Calculated properties

Formula	Symmetry	System	Functional	Density of states N(E) averaged over approximately EF ± 0.4 eV [states/eV per atom]
UCr6P4	#187	-	DFT-r2SCAN	1.106
HfPd14Al	#123	neutral vacant Pd site (Va_Pd) (site 3 of 5), 32-atom cell	HSEsol	0.630
Mg8In	I4/mmm	neutral O interstitial, 27-atom cell	DFT-r2SCAN	0.379
CaY2SnN	#123	neutral B at an interstitial site (B_i), 30-atom cell	DFT-PBEsol	0.339